DFT results

Task: estimate the r2SCAN+rVV10 result for 2,4-pentanedione (enol form) adsorbed on the bare (110) surface of InP (associative (non-dissociative) adsorption at 0.68 nm⁻²).
Answer: minimum O-In distance between adsorbate O and surface In 2.31 angstrom, largest change in d(C–O) from the free to the adsorbed molecule 0.020 angstrom, largest change in d(O–H) from the free to the adsorbed molecule -0.016 angstrom and maximum change in C–C bond length upon adsorption -0.016 angstrom